Calculated properties

compound  case  functional  remark  Fermi level above the 4H-SiC VBM at which charge states +2 and +1 have equal formation energy [eV]
V_O near the SiO2/polar-face 4H-SiC interface (model 3)  2.7 Å into the amorphous SiO2 from interface 1, the Si face (0001) of 4H-SiC against SiO2, site bonded to 2 Si  TASK  one site in one model; a metastable level in HSE06; the same calculation in HSE06 missed its lab check  0.74